Relaxed structures from a DFT study of the bcc Mo(110) / AlAu2-terminated P21/m AuAl(101) junction

They can include metastable forms and reference structures, such as a clean host or a free molecule. Learned potentials proposed many of the starting structures, and made any amorphous part.

One of the parted halves (36 Al and 36 Au atoms), relaxed in r2SCAN with the first 36 atoms held:
72
Lattice="9.6026 0 0 3.6434 9.6389 0 0 0 36" pbc="T T F"
Al 2.21 2.453 23.676
Al 3.425 5.666 23.676
Al 4.639 8.879 23.676
Al 6.965 0.628 24.272
Al 8.18 3.841 24.272
Al 9.394 7.054 24.272
Au 9.379 1.547 24.496
Au 10.593 4.76 24.496
Au 11.808 7.973 24.496
Au 4.514 1.57 24.572
Au 5.728 4.783 24.572
Au 6.943 7.996 24.572
Au 6.743 2.558 26.206
Au 7.957 5.771 26.206
Au 9.172 8.984 26.206
Au 1.878 2.582 26.282
Au 3.092 5.795 26.282
Au 4.307 9.008 26.282
Al 3.077 0.287 26.506
Al 4.291 3.5 26.506
Al 5.506 6.713 26.506
Al 9.046 1.676 27.102
Al 10.261 4.889 27.102
Al 11.475 8.102 27.102
Al 6.428 0.842 28.122
Al 7.642 4.055 28.122
Al 8.857 7.268 28.122
Al 2.795 2.231 28.718
Al 4.01 5.443 28.718
Al 5.224 8.656 28.718
Au 5.209 3.149 28.942
Au 6.423 6.362 28.942
Au 7.638 9.575 28.942
Au 9.946 3.172 29.018
Au 11.161 6.385 29.018
Au 12.375 9.598 29.018
Au 8.062 3.273 17.045
Au 9.491 9.107 17.321
Al 5.509 4.221 17.403
Al 10.398 2.219 17.531
Au 2.892 3.655 17.541
Al 6.806 8.527 17.524
Au 4.339 9.379 17.472
Au 7.591 6.033 17.582
Au 4.593 6.618 17.604
Al 7.858 0.899 17.77
Al 4.602 1.614 17.852
Al 10.07 4.875 18.061
Al 11.822 7.851 18.055
Al 8.959 7.434 19.155
Al 7.578 4.101 19.381
Al 3.861 5.305 19.655
Al 2.703 2.306 19.88
Al 5.123 8.755 19.852
Au 3.925 0 19.974
Au 5.295 3.06 19.995
Au 11.092 6.335 20.039
Au 8.624 0.024 20.106
Au 9.835 3.146 20.134
Au 6.236 6.397 20.212
Au 2.565 4.18 21.743
Au 3.781 7.315 21.691
Au 6.092 0.907 21.776
Au 1.316 0.961 21.776
Au 8.568 7.445 21.757
Au 7.25 4.188 21.914
Al 8.448 1.869 22.035
Al 9.687 5.111 22.038
Al 10.985 8.31 22.001
Al 3.66 0.073 22.606
Al 4.846 3.222 22.606
Al 6.091 6.504 22.703

One of the parted halves (36 Al and 36 Au atoms), relaxed in r2SCAN with the first 36 atoms held:
72
Lattice="9.6026 0 0 3.6434 9.6389 0 0 0 36" pbc="T T F"
Al 2.21 2.453 23.676
Al 3.425 5.666 23.676
Al 4.639 8.879 23.676
Al 6.965 0.628 24.272
Al 8.18 3.841 24.272
Al 9.394 7.054 24.272
Au 9.379 1.547 24.496
Au 10.593 4.76 24.496
Au 11.808 7.973 24.496
Au 4.514 1.57 24.572
Au 5.728 4.783 24.572
Au 6.943 7.996 24.572
Au 6.743 2.558 26.206
Au 7.957 5.771 26.206
Au 9.172 8.984 26.206
Au 1.878 2.582 26.282
Au 3.092 5.795 26.282
Au 4.307 9.008 26.282
Al 3.077 0.287 26.506
Al 4.291 3.5 26.506
Al 5.506 6.713 26.506
Al 9.046 1.676 27.102
Al 10.261 4.889 27.102
Al 11.475 8.102 27.102
Al 6.428 0.842 28.122
Al 7.642 4.055 28.122
Al 8.857 7.268 28.122
Al 2.795 2.231 28.718
Al 4.01 5.443 28.718
Al 5.224 8.656 28.718
Au 5.209 3.149 28.942
Au 6.423 6.362 28.942
Au 7.638 9.575 28.942
Au 9.946 3.172 29.018
Au 11.161 6.385 29.018
Au 12.375 9.598 29.018
Au 6.656 2.573 17.344
Au 7.874 5.798 17.348
Au 9.112 9.013 17.335
Au 1.865 2.574 17.446
Au 3.084 5.786 17.445
Au 4.317 9.026 17.437
Al 3.093 0.294 17.49
Al 4.282 3.495 17.49
Al 5.495 6.721 17.492
Al 9.016 1.675 17.954
Al 10.234 4.885 17.958
Al 11.47 8.107 17.956
Al 6.364 0.856 19.144
Al 7.571 4.069 19.134
Al 8.795 7.294 19.131
Al 2.734 2.244 19.806
Al 3.951 5.458 19.805
Al 5.167 8.673 19.801
Au 5.116 3.174 20.082
Au 9.855 3.192 20.075
Au 6.331 6.39 20.08
Au 11.073 6.408 20.072
Au 7.549 9.6 20.082
Au 12.292 9.622 20.077
Au 1.336 0.944 21.735
Au 2.55 4.157 21.734
Au 3.765 7.371 21.735
Au 6.095 0.962 21.794
Au 7.313 4.176 21.788
Au 8.527 7.388 21.788
Al 8.5 1.885 22.033
Al 9.717 5.099 22.03
Al 10.931 8.312 22.031
Al 3.658 0.057 22.659
Al 4.874 3.271 22.659
Al 6.089 6.483 22.658
